crystal, space group, case, method, remark, magnetization M [Bohr magnetons per atom]
MnTiS2Br2, #25, -, DFT-LDA, -, 0.70
rutile VO2, P42/mnm, "(100) surface, 11.3 Å film", DFT (PBEsol), -, 0.33
K2ReI4Cl2, I4/mmm, -, DFT (PBE), -, 0.33
(110)-oriented rock-salt GdS surface, -, 7.8 Å film, DFT (PBEsol), not the ground state, 3.51
MnP-type FeP, Pnma, "(100) surface, 10.2 Å film", AM05, not the ground state, 0.38
GdSb, Fm-3m, "(001) surface, 15.3 Å film", DFT (PBEsol), -, 3.50
Gd3InN, #221, -, DFT (PBE), -, 4.28
(11-20)-oriented VC surface, #187, 5.6 Å film, DFT (r2SCAN), -, 0.13